Ba3Ho2O5Cl2 in I4/mmm / DFT-r2SCAN (remark: 4f moments left out) / total magnetic moment per atom 0.00 μB/atom
Cs2BeI4 in P21/m / r2SCAN+rVV10 / total magnetic moment per atom 0.00 μB/atom
Nb8AlSb5 in I422 / DFT-r2SCAN / total magnetic moment per atom 0.00 μB/atom
silicon ditelluride in I213 / r2SCAN+rVV10 / total magnetic moment per atom 0.00 μB/atom
ZnGa2SnN4 in I-4 / DFT-r2SCAN / total magnetic moment per atom 0.00 μB/atom
AuHf3N2 in P63/mmc / DFT-r2SCAN / total magnetic moment per atom 0.00 μB/atom
Ti6PdZn in Pm-3 / optB88-vdW / total magnetic moment per atom 0.00 μB/atom
ordered BeSn0.5Si0.5As2 in I-4 / r2SCAN+rVV10 / total magnetic moment per atom 0.00 μB/atom
CaPd5Zn2 in I4/mmm / DFT-r2SCAN / total magnetic moment per atom 0.00 μB/atom
Hg2Co12Si16O41Cl8 in Cm / r2SCAN+U+rVV10 (remark: the magnetic order is undecided) / total magnetic moment per atom 0.46 μB/atom
Ca3SnO in P63/mmc / DFT-r2SCAN / total magnetic moment per atom 0.00 μB/atom
La7TbBi7IO32 in P1 / DFT-r2SCAN (remark: 4f moments left out) / total magnetic moment per atom 0.00 μB/atom